First-principles data

crystal, symmetry, system, functional, volume [Å³/atom]
monoclinic Rb₂HgI₄, P2₁, -, r2SCAN+rVV10, 44.5
Mg3Zr5Cu2Cd2, F-43m, no spin, DFT (r2SCAN), 20.8